DFT results

compound; symmetry; functional; calculated smallest direct gap [eV]
LaBiAl2O6; I-42m; HSE06@PBE; 4.068